Simulation summary

crystal  symmetry  system  method  remark  result
copper hafnium phosphide Cu$_{2}$HfP$_{2}$  No. 164  at p = 8 GPa  DFT (PBEsol)  -  density of electronic states g(E) within roughly 0.2 eV on either side of the Fermi level 0.127 states/eV per atom
W2IrCuAl2  F222  -  DFT (PBEsol)  without LO-TO splitting  ω$_{max}$(Γ) 377 cm⁻¹